We ran r2SCAN meta-GGA on LaMg11In [C2/m] and found that its ω_p is 4.29 eV, its RMS Fermi velocity is 6.84 ×10⁵ m/s, its ρ_0λ product is 19.8 ×10⁻¹⁶ Ω m², its minimum plasma frequency is 3.66 eV, its Drude plasma energy (maximum over directions) is 5.34 eV and its resistivity–mean free path product along the best axis is 13.7 ×10⁻¹⁶ Ω m².
We ran r2SCAN meta-GGA on Pd5Pt4Au [P4/mmm] and found that its ω_p is 5.95 eV, its RMS Fermi velocity is 3.95 ×10⁵ m/s, its ρ_0λ product is 7.03 ×10⁻¹⁶ Ω m², its minimum plasma frequency is 5.03 eV, its Drude plasma energy (maximum over directions) is 6.36 eV and its resistivity–mean free path product along the best axis is 5.85 ×10⁻¹⁶ Ω m².
We ran r2SCAN meta-GGA on Hf3Pd [Cmcm] and found that its ω_p is 2.39 eV, its RMS Fermi velocity is 2.26 ×10⁵ m/s, its ρ_0λ product is 21.3 ×10⁻¹⁶ Ω m², its minimum plasma frequency is 1.95 eV, its Drude plasma energy (maximum over directions) is 2.90 eV and its resistivity–mean free path product along the best axis is 14.4 ×10⁻¹⁶ Ω m².
We ran r2SCAN meta-GGA on ScTiIrZn [F-43m] and found that its ω_p is 2.34 eV, its RMS Fermi velocity is 2.59 ×10⁵ m/s and its ρ_0λ product is 24.9 ×10⁻¹⁶ Ω m².
We ran r2SCAN+rVV10 on La5AsTe5 [C2/m] and found that its ω_p is 2.87 eV, its RMS Fermi velocity is 5.41 ×10⁵ m/s, its ρ_0λ product is 33.2 ×10⁻¹⁶ Ω m², its minimum plasma frequency is 2.50 eV, its Drude plasma energy (maximum over directions) is 3.23 eV and its resistivity–mean free path product along the best axis is 27.3 ×10⁻¹⁶ Ω m².
We ran r2SCAN meta-GGA on Mg3Pd2PtGa3 [P-62m] and found that its ω_p is 4.94 eV, its RMS Fermi velocity is 7.84 ×10⁵ m/s, its ρ_0λ product is 16.7 ×10⁻¹⁶ Ω m², its minimum plasma frequency is 4.61 eV, its Drude plasma energy (maximum over directions) is 5.56 eV and its resistivity–mean free path product along the best axis is 13.1 ×10⁻¹⁶ Ω m².
When Ag4Zn5Sn [Immm] is calculated with r2SCAN meta-GGA, the ω_p is 7.10 eV, the RMS Fermi velocity is 11.0 ×10⁵ m/s, the ρ_0λ product is 11.1 ×10⁻¹⁶ Ω m², the minimum plasma frequency is 7.04 eV, the Drude plasma energy (maximum over directions) is 7.16 eV and the resistivity–mean free path product along the best axis is 10.8 ×10⁻¹⁶ Ω m².
When RaCuS3 [P21] is calculated with r2SCAN+rVV10, the ω_p is 1.58 eV, the RMS Fermi velocity is 2.00 ×10⁵ m/s, the ρ_0λ product is 41.5 ×10⁻¹⁶ Ω m², the minimum plasma frequency is 1.06 eV, the Drude plasma energy (maximum over directions) is 1.92 eV and the resistivity–mean free path product along the best axis is 30.3 ×10⁻¹⁶ Ω m².